{"formula": "cubic ordered In0.75Ga0.25Se", "sg": "Pm-3m, no. 221", "xc": "rSCAN", "remark": "doubtful: it includes the strain energy of another functional's geometry", "E_form [eV/atom]": -0.50}
{"formula": "tetragonal Cu2La4O", "sg": "I4/mmm, no. 139", "case": "neutral v_O, periodic cell with 35 atoms", "xc": "r²SCAN", "mean density of states in a window of roughly ±0.4 eV centred on E_F [states/eV per atom]": 0.853}
{"formula": "tetragonal Ca3Se4Sn", "sg": "P4/mmm, no. 123", "xc": "HSE03", "calculated smallest valence-to-conduction band gap at the same k-point [eV]": 0.599}
{"formula": "monoclinic AgAuBa4F2O4", "sg": "C2/m, no. 12", "xc": "GGA-PBEsol", "direction-averaged optical dielectric constant": 3.759, "orientationally averaged refractive index in the long-wavelength limit": 1.939}
{"formula": "orthorhombic HNaSb2Sr3(100) surface", "sg": "Immm, no. 71", "case": "11.8 Å thin film", "xc": "HISS+SOC", "work function Φ [eV]": 3.29}
{"formula": "orthorhombic AlNi2Tm2(010) surface", "sg": "Immm, no. 71", "case": "5.3 Å thin film", "xc": "GGA-PBEsol", "work function Φ [eV]": 3.70}
{"formula": "CuSiO3", "sg": "Pmma", "xc": "PBEsol+SOC", "remark": "not the ground state", "maximum site-projected spin moment [μB]": 0.633, "maximum absolute m_orb over all atomic sites [μB]": 0.035}
{"formula": "orthorhombic ordered TiNiGe0.5Si0.5(010) surface", "sg": "Pmc21, no. 26", "case": "7.0 Å thin film", "xc": "GGA-PBEsol", "γ_surf [J/m²]": 2.52}
{"formula": "Ca2PtGe3", "sg": "P6/mmm", "case": "La substituting for Ca (next to 8 Ge and 4 Pt), 1 in 8", "xc": "HSE", "remark": "doubtful: it includes the strain energy of another functional's geometry", "energy of substitution [eV]": -0.80}
{"formula": "tetragonal O4TaV", "sg": "I-4m2, no. 119", "case": "neutral Va_V, periodic cell with 30 atoms", "xc": "SOGGA", "mean density of states in a window of roughly ±0.4 eV centred on E_F [states/eV per atom]": 0.258, "electron spin polarization in an energy window around E_F [%]": 94.92, "total magnetization of the cell [μB]": 5, "maximum site-projected spin moment [μB]": 1.207}
{"formula": "orthorhombic Au5Cr3", "sg": "Cmmm, no. 65", "case": "Cu_Cr (8-fold site), 16.7% Cu-doped", "xc": "MS0", "remark": "not the ground state", "mean density of states in a window of roughly ±0.4 eV centred on E_F [states/eV per atom]": 0.529, "electron spin polarization in an energy window around E_F [%]": 35.64, "total magnetization of the cell [μB]": 21.19, "maximum site-projected spin moment [μB]": 3.830}
{"formula": "tetragonal Mo4RhV5", "sg": "P4/mmm, no. 123", "xc": "HSE", "mean density of states in a window of roughly ±0.2 eV centred on E_F [states/eV per atom]": 0.478}
{"formula": "CdZn3S3Se", "sg": "Cm", "case": "(010) surface, 7.8 Å film", "xc": "GGA-PBEsol", "calculated smallest valence-to-conduction band gap at the same k-point [eV]": 2.290}
{"formula": "In4AlP3Sb2", "sg": "I-4m2", "case": "Ge substituting for Sb, 1 in 6", "xc": "GGA-PBEsol", "remark": "doubtful: it relaxed to a cell whose proportions differ from the given one's by over 8%", "energy of substitution [eV]": 0.59}
{"formula": "TaRuCo", "sg": "P63/mmc", "case": "(10-10) surface, 14.6 Å film", "xc": "MACE-MPA-0 (machine-learned potential)", "γ_surf [J/m²]": 2.77}
{"formula": "scheelite-type BaMoO4", "sg": "I41/a", "case": "Co substituting for Mo, 1 in 4", "xc": "WC", "remark": "doubtful: it includes the strain energy of another functional's geometry", "energy of substitution [eV]": 7.80}
{"formula": "La3Co2Ga3", "sg": "C2/m", "case": "(010) surface, 4.4 Å film", "xc": "GGA-PBEsol", "γ_surf [J/m²]": 1.24}
{"formula": "monoclinic Li2MgS3SeSi", "sg": "Cm, no. 8", "xc": "PET-OMat-S (machine-learned potential)", "Hill shear modulus [GPa]": 19.66, "aggregate Young's modulus Y (VRH) [GPa]": 50.93, "largest normal-mode wavenumber at the simulation cell's Brillouin-zone center [cm-1]": 502.8, "mixing energy relative to MgLi2SiS4 and MgLi2SiSe4 in the I-42m structure [meV/atom]": 3.606, "ν_VRH": 0.295, "polycrystalline longitudinal elastic wave velocity v_l [km s⁻¹]": 5.347}
{"formula": "monoclinic Al7As8Cd2GeS2", "sg": "Cm, no. 8", "case": "widely separated impurity pair", "xc": "r²SCAN+D3(BJ)", "remark": "doubtful: the reference from which the result counts may be unsound", "pair interaction energy (negative = attractive) [eV]": -0.009}
{"formula": "CaO2", "case": "(001) film, about 14 Å thick, with Sr for the outermost Ca", "xc": "HISS", "calculated band gap [eV]": 4.03}
{"formula": "monoclinic Hg5MgSeTe5", "sg": "Cm, no. 8", "case": "Tl_Hg (site 4 of 5), 20% Tl-doped", "xc": "r²SCAN+D3(BJ)", "calculated occupied-unoccupied gap [eV]": 0.000}
{"formula": "orthorhombic Ni3RhSi2", "sg": "Pmc21, no. 26", "xc": "GGA-PBEsol", "lowest optical-branch frequency at the BZ center (negative for an imaginary mode) [cm-1]": 111.8}
{"formula": "tetragonal zinc diarsenide(100) surface", "sg": "P43212, no. 96", "case": "8.0 Å thin film", "xc": "HISS", "EA [eV]": 4.10}
{"formula": "orthorhombic CSiV3(001) surface", "sg": "Pnma, no. 62", "case": "22.2 Å thin film", "xc": "GGA-PBEsol", "work function Φ [eV]": 4.30}
{"formula": "ZrAg5", "sg": "P4/mmm", "case": "Mg substituting for Ag (site 3 of 3), 1 in 20", "xc": "HSE", "energy of substitution [eV]": -0.25}
{"formula": "RuCoCu2Al5", "sg": "Imm2", "xc": "MS-PBEl", "magnetization M [μ_B/atom]": 0.18}
{"formula": "rhombohedral Ir3Sc2Sn2", "sg": "R3m, no. 160", "case": "neutral Sc_Sn (7-fold site), periodic cell with 28 atoms", "xc": "r²SCAN", "mean radial shift ⟨Δr⟩ of the defect's first neighbours (negative if inward) [Å]": -0.014, "max. displacement of host atoms [Å]": 0.027}
{"formula": "orthorhombic ordered In0.5Al0.5P0.5As0.5", "sg": "I212121, no. 24", "case": "neutral v_P, 32-atom supercell, referenced to the pure elements", "xc": "r²SCAN+D3(BJ)-ATM", "remark": "doubtful: it includes the strain energy of another functional's geometry", "defect formation enthalpy ΔH_f [eV]": 3.63}
{"formula": "Ga5AlN3As3", "sg": "P31m", "case": "(10-10) surface, 16.0 Å film", "xc": "PET-MAD-S 1.6 (machine-learned potential)", "γ_surf [J/m²]": -0.20}
{"formula": "AgRh3Ni5", "sg": "Fmm2", "xc": "r²SCAN", "magnetization M [μ_B/atom]": 0.78}
{"formula": "RuB2", "sg": "Pmmn", "case": "Lu substituting for Ru, 1 in 8", "xc": "LDA", "mean density of states in a window of roughly ±0.4 eV centred on E_F [states/eV per atom]": 0.291}
{"formula": "Hf3Ti2S5Se5", "sg": "Cm", "case": "sheet, 1 layer", "xc": "HSE06+D3(BJ)", "EA [eV]": 5.19}